DFT results

Calculations on LiNiVO4 (Cmcm) (element: Li) with the removal of an element (r2SCAN+U, with a rival that only a learned potential relaxed), in part estimated by learned potentials yield an energy above rivals with all the Li removed of 118 meV per atom and an energy above rivals once emptied of Li of 118 meV per atom. Calculations on Li2 Mn2 O12 S3 (Fmm2) (element: Li) with the removal of an element (r2SCAN, with a rival that only a learned potential relaxed), in part estimated by learned potentials yield an energy above rivals with all the Li removed of 50 meV per atom and an energy above rivals once emptied of Li of 50 meV per atom.